Simulation summary

IrCuCdH6 (C2) by DFT (r2SCAN) -> electric field gradient (EFG) Vzz at iridium nuclei 16.7 ×10²¹ V/m², Ir quadrupolar asymmetry parameter ηQ 0.14, magnitude of the Ir quadrupole coupling constant 330 MHz, maximum iridium nuclear quadrupole resonance (NQR) frequency 166 MHz
CoIrPd (Pmmn) by DFT (r2SCAN) -> electric field gradient (EFG) Vzz at iridium nuclei 5.84 ×10²¹ V/m², Ir quadrupolar asymmetry parameter ηQ 0.01
Au1 Ba1 In1 Pt1 (R3m) by DFT (r2SCAN) -> electric field gradient (EFG) Vzz at gold nuclei 26.5 ×10²¹ V/m², Au quadrupolar asymmetry parameter ηQ 0.00, magnitude of the Au quadrupole coupling constant 351 MHz, maximum gold nuclear quadrupole resonance (NQR) frequency 176 MHz
Rb2KHg2Cl7 (I4/mmm) by r2SCAN+rVV10 -> electric field gradient (EFG) Vzz at mercury nuclei -7.11 ×10²¹ V/m², Hg quadrupolar asymmetry parameter ηQ 0.00, magnitude of the Hg quadrupole coupling constant 66.6 MHz, maximum mercury nuclear quadrupole resonance (NQR) frequency 33.3 MHz